At the HSE06 level, near-interfacial V_O defect with one H atom added, a-Al₂O₃ on a-InGaZnO₄ (2.4 Å into the amorphous InGaZnO4 from interface 1) (remark: one site in one model; a nearby site is lower; a lower state of another sort isn't counted; a lower structure may be missing; the passivant doesn't stay bonded at the defect; includes a wider rearrangement of the stack; not checked against measurements) shows a binding energy (positive if bound) relative to a free H atom (Fermi level at the VBM of amorphous InGaZnO4) of 6.03 eV, a binding energy (positive if bound) relative to a free H atom (Fermi level at mid-gap of amorphous InGaZnO4) of 4.72 eV and a binding energy (positive if bound) relative to a free H atom (Fermi level at the CBM of amorphous InGaZnO4) of 3.41 eV.

According to HISS, an O vacancy with added H near the interface of amorphous SiO2 on amorphous InGaZnO4 (model 2) (5.7 Å into the amorphous SiO2 from interface 2) (remark: one site in one model; not checked against measurements) has a binding energy (positive if bound) relative to a free H atom (charge +1 before and after) of 4.26 eV, a binding energy (positive if bound) relative to a free H atom (charge 0 before and after) of 2.77 eV and a binding energy (positive if bound) relative to a free H atom (Fermi level at the CBM of amorphous InGaZnO4) of 3.50 eV.

According to HISS, substitutional silicon (Si_Zn) with additional hydrogen near the a-HfO₂/a-InGaZn₄O₇ heterointerface (2.3 Å into the amorphous InGaZn4O7 from interface 1) (remark: one site in one model; not checked against measurements) has a binding energy (positive if bound) relative to a free H atom (Fermi level at the VBM of amorphous InGaZn4O7) of 5.40 eV, a binding energy (positive if bound) relative to a free H atom (Fermi level at mid-gap of amorphous InGaZn4O7) of 3.71 eV and a binding energy (positive if bound) relative to a free H atom (Fermi level at the CBM of amorphous InGaZn4O7) of 2.01 eV.